Calculated properties

InGeGaTe3 (I4mm), +1% biaxial strain in the (100) plane | DFT-PBEsol (remark: doubtful: the average over energy may be far from the value at the Fermi level itself, and can even change the other way) | DOS within ~0.2 eV of EF: 0.360 states/eV per atom
NbCo2Cu (P4/mmm) | MS2 | DOS within ~0.2 eV of EF: 0.213 states/eV per atom | average Fermi velocity: 4.259 10⁵ m/s
MgFe2SiP (No. 107) | vdW-DF-cx | DOS within ~0.2 eV of EF: 0.751 states/eV per atom
ordered Sn0.2Ge0.8 (No. 160), -1.6% [0001] uniaxial strain | DFT-PBEsol | DOS within ~0.2 eV of EF: 0.050 states/eV per atom | strain-induced change in total energy: 2.183 meV atom⁻¹ | uniaxial normal stress (compression negative): -1.830 GPa
Ge7C (No. 38), under biaxial strain of +0.8% in the (001) plane | GFN1-xTB (tight binding) | DOS within ~0.2 eV of EF: 0.150 states/eV per atom | strain-induced change in total energy: 1.044 meV atom⁻¹ | average in-plane stress (tensile positive): 0.911 GPa
ordered InAs0.25Sb0.75 (No. 156) | DFT-HSE06 | DOS within ~0.2 eV of EF: 0.020 states/eV per atom
L12 Au3Cu, -1.5% [111] uniaxial strain | WC | DOS within ~0.2 eV of EF: 0.304 states/eV per atom | average Fermi velocity: 8.583 10⁵ m/s | strain-induced change in total energy: 1.082 meV atom⁻¹ | uniaxial normal stress (compression negative): -1.735 GPa
intermetallic CaScLi2Ga2 (No. 164), under biaxial strain of +4.5% in the (0001) plane | DFT (LDA) | DOS within ~0.2 eV of EF: 0.681 states/eV per atom | strain-induced change in total energy: 27.72 meV atom⁻¹ | average in-plane stress (tensile positive): 4.692 GPa
ScPdIn5 (P4/mmm) | r2SCAN+D3(BJ)-ATM | DOS within ~0.2 eV of EF: 0.372 states/eV per atom
ordered Zr0.25Hf0.75N (No. 139), using the ZrTi3N4 cell parameters | DFT-r2SCAN | DOS within ~0.2 eV of EF: 0.252 states/eV per atom
ordered Hf0.5Ti0.5Fe2 (No. 216) | DFT (LDA) (remark: doubtful) | DOS within ~0.2 eV of EF: 1.102 states/eV per atom | spin polarization near the Fermi level: -9.11 % | highest spin magnetic moment among all atomic sites: 1.691 μ_B
calcium tin arsenide Ca4SnAs (No. 123) | optB88-vdW | DOS within ~0.2 eV of EF: 0.470 states/eV per atom